Calculated properties

With HSE06, we obtain for a (001) film of SrPd4Bi2 (about 11 Å thick (on the ordered crystal's own axes), with As for the outermost Bi) a density of states within about 0.2 eV of the Fermi level of 0.413 states/eV per atom.

Calculations on the (112̄0) facet of rhombohedral GaIn₃P₂Sb₂ in R3m (slab thickness = 6.5 Å) with r²SCAN+D3(BJ)-ATM yield an electron affinity of 4.5 eV.

Calculations on a (11-20) film of SrHgO2 (about 12 Å thick) with HSEsol yield a calculated smallest direct gap of 3.744 eV.

Calculations on neutral v_Te (site 2 of 2) in trigonal NbSe₃TeW in P3m1 (48-atom host supercell) with LDA (remark: doubtful: the cells may differ in a second way, such as a distortion that only some of them made, so their differences needn't come from the stated change) yield a density of states within about 0.4 eV of the Fermi level of 0.447 states/eV per atom.